[ωB97M-V/SMD//B3LYP-D4 with 12 explicit outer waters] aqueous C6H11N3O2²⁺, singlet, protonated at amine N, carboxyl O and ring N ×2; ligand, in any protonation state: L-histidinate: average total IAO charge on the outer-sphere water molecules = 0.42 e
[ωB97M-V/SMD//B3LYP-D4 with 12 explicit outer waters] H₂P₂O₇²⁻(aq), singlet, protonated at phosphoryl O ×2; ligand, in any protonation state: pyrophosphate: average total IAO charge on the outer-sphere water molecules = -0.43 e
[ωB97M-V/SMD//B3LYP-D4 with 12 explicit outer waters] [V(H₂O)₆]³⁺ in aqueous solution, six-coordinate octahedral, total spin 1: average total IAO charge on the outer-sphere water molecules = 1.01 e
[ωB97M-V/SMD//B3LYP-D4 with 12 explicit outer waters] [SeO₂(OH)]- (solvent: water), singlet, trigonal-pyramidal structure: average total IAO charge on the outer-sphere water molecules = -0.37 e
[ωB97M-V/SMD//B3LYP-D4 with 12 explicit outer waters] C₇H₄O₃²⁻(aq), singlet; ligand, in any protonation state: salicylate: average total IAO charge on the outer-sphere water molecules = -0.62 e
[ωB97M-V/SMD//B3LYP-D4 with 12 explicit outer waters] [Zn(H₂O)₆]²⁺(aq), octahedral coordination, spin singlet: average total IAO charge on the outer-sphere water molecules = 0.55 e